[r²SCAN] a-In–Ga–Zn–O with cation ratio In:Ga:Zn = 3:2:1, O atom (of a hydroxyl; neighbours Ga at 1.93 Å (which has 4 O), In at 2.33 Å (6 O), In at 2.60 Å (6 O); H at 0.973 Å; 0.97 Å from the defect) at interstitial H (charge +1; as a hydroxyl; nearest metals Ga at 2.4 Å, Zn at 2.7 Å, In at 2.7 Å, Ga at 2.8 Å and In at 3.2 Å) (remark: such values missed their lab check; a learned potential made the glass): ¹⁷O quadrupole coupling C_Q (eQV_zz/h) = -5.93 MHz, asymmetry parameter η of the electric field gradient tensor = 0.77
[HSE06 on r2SCAN geometries] amorphous Ga2O3, O atom (bonded to 3 Ga; 3.85 Å from the defect) at interstitial H (charge +1; as a hydroxyl; nearest metals Ga at 2.3 Å, Ga at 2.6 Å, Ga at 2.7 Å, Ga at 2.7 Å and Ga at 2.9 Å) (remark: such values missed their lab check; a learned potential made the glass): ¹⁷O quadrupole coupling C_Q (eQV_zz/h) = 5.95 MHz
[LAK on r2SCAN geometries] amorphous Ga-Zn oxide (Ga:Zn = 2:1), O atom (bonded to 2 Ga and 2 Zn; 3.33 Å from the defect) at interstitial H (charge -1; as a hydroxyl; nearest metals Ga at 2.4 Å, Zn at 2.7 Å, Ga at 2.7 Å, Ga at 3.0 Å and Zn at 3.1 Å) (remark: such values missed their lab check; a learned potential made the glass; metals trap two of the electrons): ¹⁷O quadrupole coupling C_Q (eQV_zz/h) = 2.07 MHz
[r²SCAN] a-In–Ga–Zn–O with cation ratio In:Ga:Zn = 2:2:1, O atom (bonded to 4 In; to 3 In without the defect; 3.24 Å from the defect) at interstitial H (charge +1; as a hydroxyl; nearest metals In at 2.7 Å, Zn at 2.9 Å, In at 3.0 Å, Zn at 3.0 Å and In at 3.0 Å) (remark: such values missed their lab check; a learned potential made the glass; includes a lasting rearrangement of the glass): ¹⁷O quadrupole coupling C_Q (eQV_zz/h) = 2.49 MHz, asymmetry parameter η of the electric field gradient tensor = 0.36
[HSE06 on r2SCAN geometries] a-In–Ga–Zn–O with cation ratio In:Ga:Zn = 1:2:1, O atom (bonded to 2 In, 1 Ga and 1 Zn at 1.94 to 2.30 Å), defect-free, quenched sample 8 (remark: such values missed their lab check; a learned potential made the glass): ¹⁷O quadrupole coupling C_Q (eQV_zz/h) = -1.95 MHz
[LAK on r2SCAN geometries] amorphous In-Ga oxide (In:Ga = 3:1), O atom (bonded to 3 In; 3.63 Å from the defect) at interstitial H (charge +1; as a hydroxyl; nearest metals In at 2.7 Å, In at 2.7 Å, In at 2.8 Å, In at 2.9 Å and In at 3.0 Å) (remark: such values missed their lab check; a learned potential made the glass; includes a lasting rearrangement of the glass): ¹⁷O quadrupole coupling C_Q (eQV_zz/h) = 3.57 MHz
[HSE06 on r2SCAN geometries] amorphous In-Zn-O with In:Zn = 2:1, O atom (bonded to 3 In and 1 Zn; 2.31 Å from the defect) at an O vacancy holding two H (charge 0; as two H on metals; the missing O was bonded to 4 In; nearest metals In at 1.9 Å, In at 2.1 Å, In at 2.4 Å, In at 2.6 Å and In at 3.4 Å) (remark: such values missed their lab check; a learned potential made the glass): ¹⁷O quadrupole coupling C_Q (eQV_zz/h) = 3.36 MHz
[r²SCAN] amorphous In-Ga-O with In:Ga = 1:2, O atom (bonded to 3 Ga; 3.14 Å from the defect) at interstitial H (charge +1; as a hydroxyl; nearest metals Ga at 2.2 Å, Ga at 2.4 Å, Ga at 2.5 Å, In at 2.9 Å and Ga at 3.3 Å) (remark: such values missed their lab check; a learned potential made the glass): ¹⁷O quadrupole coupling C_Q (eQV_zz/h) = 6.10 MHz, asymmetry parameter η of the electric field gradient tensor = 0.32
[LAK on r2SCAN geometries] amorphous Ga-Zn-O with Ga:Zn = 5:1, O atom (bonded to 3 Ga and 1 Zn; to 2 Ga and 1 Zn without the defect; 2.07 Å from the defect) at an O vacancy (charge +2; the missing O was bonded to 3 Ga; nearest metals Ga at 2.0 Å, Ga at 2.1 Å, Ga at 2.7 Å, Ga at 2.9 Å and Ga at 3.3 Å) (remark: such values missed their lab check; a learned potential made the glass; includes a lasting rearrangement of the glass): ¹⁷O quadrupole coupling C_Q (eQV_zz/h) = 4.81 MHz
[HSE06 on r2SCAN geometries] amorphous In-Zn-O with In:Zn = 1:5, O atom (bonded to 4 Zn; 3.64 Å from the defect) at interstitial H (charge -1; as H on metal; nearest metals Zn at 1.7 Å, Zn at 1.8 Å, Zn at 2.2 Å, Zn at 2.7 Å and Zn at 2.7 Å) (remark: such values missed their lab check; a learned potential made the glass; usually not the lowest form at this charge; the sign means little, as η is near 1): ¹⁷O quadrupole coupling C_Q (eQV_zz/h) = 2.27 MHz
[HSE06 on r2SCAN geometries] amorphous Ga-Zn oxide (Ga:Zn = 1:2), O atom (bonded to 1 Ga and 3 Zn; 3.32 Å from the defect) at interstitial H (charge -1; as H on metal; nearest metals Ga at 1.6 Å, Ga at 2.4 Å, Zn at 3.0 Å, Zn at 3.2 Å and Zn at 3.3 Å) (remark: such values missed their lab check; a learned potential made the glass; usually not the lowest form at this charge; includes a lasting rearrangement of the glass): ¹⁷O quadrupole coupling C_Q (eQV_zz/h) = -3.05 MHz
[HSE06 on r2SCAN geometries] amorphous In-Ga-Zn oxide (In:Ga:Zn = 1:4:1), O atom (bonded to 1 In and 2 Ga; 3.49 Å from the defect) at an O vacancy holding one H (charge +1; as H on metal; the missing O was bonded to 1 In and 2 Ga; nearest metals Ga at 1.8 Å, Ga at 1.9 Å, In at 2.4 Å, Ga at 3.2 Å and Ga at 3.5 Å) (remark: such values missed their lab check; a learned potential made the glass; the sign means little, as η is near 1): ¹⁷O quadrupole coupling C_Q (eQV_zz/h) = 4.26 MHz